When a (010) slab of zirconia (No. 62) (8.0 Å thick film) is calculated with HSE, the ionisation energy is 8.32 eV.
We ran HSE on the (100) surface of Ga3AsSb2 (I-4m2) (10.6 Å film) and found that its ionisation energy is 4.91 eV.
We ran DFT-LDA on a (10-10) slab of hexagonal gallium nitride (8.4 Å thick film) and found that its ionisation energy is 5.99 eV. Measurements on GaN (P63mc) find an ionisation energy of 7.5 eV (p-type; sum of electron affinity and band gap).
When a (11-20) slab of ordered In₀.₅Al₀.₅P₀.₅Sb₀.₅ (No. 156) (4.3 Å thick film) is calculated with HSEsol, the ionisation energy is 5.89 eV.
We ran HSE06@PBE on a (111) slab of magnesium phosphide (No. 224) (6.9 Å thick film) and found that its ionisation energy is 4.61 eV.
When a (010) slab of cotunnite-type barium hydride (8.2 Å thick film) is calculated with PBE0, the ionisation energy is 4.58 eV.
We ran r2SCANh on a (010) slab of thallium metavanadate (No. 57) (21.9 Å thick film) and found that its ionisation energy is 7.71 eV.
We ran rev-vdW-DF2 on the (010) surface of ScInN2 (Pmmn) (4.6 Å film) and found that its ionisation energy is 4.35 eV.